Simulation summary

Compound & Symmetry & Theory & Result \\
\hline
Hf3 O8 Pb1 & P2, monoclinic & a calculation of effective masses (r2SCAN on HSE06's structure, without spin-orbit coupling) & energy of the lowest opposite-spin conduction state above the conduction band minimum 0.00 eV; vertical energy gap from the conduction band edge to the next band up 2.87 eV; closest approach in energy of the top valence band to the next lower band around the VBM 0.01 eV; m_h* along the lightest direction 3.12 m_e; m_h* along the heaviest direction 6.48 m_e; depth of the highest opposite-spin valence state below the valence band maximum 0.00 eV \\
F2 O3 Ta1 Tl1 & Cc, monoclinic & a calculation of effective masses (r2SCAN on HSE06's structure, without spin-orbit coupling) & energy of the lowest opposite-spin conduction state above the conduction band minimum 0.00 eV; vertical energy gap from the conduction band edge to the next band up 2.31 eV; closest approach in energy of the top valence band to the next lower band around the VBM 0.52 eV; m_h* along the lightest direction 1.96 m_e; depth of the highest opposite-spin valence state below the valence band maximum 0.00 eV; splitting between the top two valence bands at the VBM 0.60 eV \\
Ga2 Ge2 O7 & C2/m, monoclinic & a calculation of effective masses (r2SCAN on HSE06's structure, without spin-orbit coupling) & energy of the lowest opposite-spin conduction state above the conduction band minimum 0.00 eV; vertical energy gap from the conduction band edge to the next band up 3.98 eV; closest approach in energy of the top valence band to the next lower band around the VBM 0.01 eV; m_h* along the lightest direction 1.64 m_e; m_h* along the heaviest direction 4.14 m_e; depth of the highest opposite-spin valence state below the valence band maximum 0.00 eV \\
Cd1 Ge1 Na2 O4 & Pmn21, orthorhombic & a calculation of effective masses (r2SCAN on HSE06's structure, without spin-orbit coupling) & energy of the lowest opposite-spin conduction state above the conduction band minimum 0.00 eV; vertical energy gap from the conduction band edge to the next band up 2.83 eV; closest approach in energy of the top valence band to the next lower band around the VBM 0.01 eV; m_h* along the lightest direction 2.19 m_e; m_h* along the heaviest direction 41.89 m_e; depth of the highest opposite-spin valence state below the valence band maximum 0.00 eV \\
Ga1 Ge1 Li2 N1 O3 & Ama2, orthorhombic & a calculation of effective masses (r2SCAN on HSE06's structure, without spin-orbit coupling) & energy of the lowest opposite-spin conduction state above the conduction band minimum 0.00 eV; vertical energy gap from the conduction band edge to the next band up 2.93 eV; closest approach in energy of the top valence band to the next lower band around the VBM 0.24 eV; m_h* along the lightest direction 1.80 m_e; m_h* along the heaviest direction 5.17 m_e; depth of the highest opposite-spin valence state below the valence band maximum 0.00 eV \\
strontium diiodide & P42/mnm, tetragonal & a calculation of effective masses (r2SCAN on HSE06's structure, without spin-orbit coupling) & energy of the lowest opposite-spin conduction state above the conduction band minimum 0.00 eV; vertical energy gap from the conduction band edge to the next band up 0.24 eV; closest approach in energy of the top valence band to the next lower band around the VBM 0.22 eV; m_h* along the lightest direction 1.58 m_e; m_h* along the heaviest direction 2.04 m_e; depth of the highest opposite-spin valence state below the valence band maximum 0.00 eV \\
stannic pyrophosphate & P63/m, hexagonal & a calculation of effective masses (r2SCAN on HSE06's structure, without spin-orbit coupling) & energy of the lowest opposite-spin conduction state above the conduction band minimum 0.00 eV; vertical energy gap from the conduction band edge to the next band up 0.81 eV; closest approach in energy of the top valence band to the next lower band around the VBM 0.00 eV; m_h* along the lightest direction 6.79 m_e; m_h* along the heaviest direction 40.93 m_e; depth of the highest opposite-spin valence state below the valence band maximum 0.00 eV \\
Cl2 Se2 Zn3 & P-4m2, tetragonal & a calculation of effective masses (r2SCAN on HSE06's structure, without spin-orbit coupling) & energy of the lowest opposite-spin conduction state above the conduction band minimum 0.00 eV; vertical energy gap from the conduction band edge to the next band up 1.58 eV; closest approach in energy of the top valence band to the next lower band around the VBM 0.00 eV; m_h* along the lightest direction 0.58 m_e; depth of the highest opposite-spin valence state below the valence band maximum 0.00 eV; splitting between the top two valence bands at the VBM 0.00 eV \\
lithium metagallate & Cm, monoclinic & a calculation of effective masses (r2SCAN on HSE06's structure, without spin-orbit coupling) & energy of the lowest opposite-spin conduction state above the conduction band minimum 0.00 eV; vertical energy gap from the conduction band edge to the next band up 0.47 eV; closest approach in energy of the top valence band to the next lower band around the VBM 0.66 eV; m_h* along the lightest direction 0.93 m_e; depth of the highest opposite-spin valence state below the valence band maximum 0.00 eV; splitting between the top two valence bands at the VBM 0.78 eV \\
Ca2Sb2O7 & Imma & a calculation of effective masses (r2SCAN on HSE06's structure, without spin-orbit coupling) & energy of the lowest opposite-spin conduction state above the conduction band minimum 0.00 eV; vertical energy gap from the conduction band edge to the next band up 3.10 eV; closest approach in energy of the top valence band to the next lower band around the VBM 0.03 eV; m_h* along the lightest direction 1.54 m_e; m_h* along the heaviest direction 8.80 m_e; depth of the highest opposite-spin valence state below the valence band maximum 0.00 eV \\